BiAsS3 (Pnma, orthorhombic); DFT-PBEsol (remark: without LO-TO splitting); highest zone-center phonon frequency: 312 cm-1
KHBr2 (P6_3/mmc, hexagonal); DFT-PBEsol (remark: without LO-TO splitting); highest zone-center phonon frequency: 1491 cm-1
Cu2HfS3 (P2_1/m, monoclinic); DFT-PBEsol (remark: without LO-TO splitting); highest zone-center phonon frequency: 405 cm-1
Sc5CoNi4 (P4/mmm, tetragonal); DFT-PBEsol (remark: without LO-TO splitting); highest zone-center phonon frequency: 298 cm-1
LaNi3Zn2 (Cmcm, orthorhombic); MACE-MPA-0 (machine-learned potential) (remark: without LO-TO splitting); highest zone-center phonon frequency: 275 cm-1
TiCrAlC (P-6m2); DFT-PBEsol (remark: without LO-TO splitting); highest zone-center phonon frequency: 710 cm-1
AgBrCl (P2_1/m, monoclinic); rVV10 (remark: without LO-TO splitting); highest zone-center phonon frequency: 225 cm-1
RuIr5Ga4 (P4/mmm, tetragonal); SevenNet-l3i5 (machine-learned potential) (remark: without LO-TO splitting); highest zone-center phonon frequency: 262 cm-1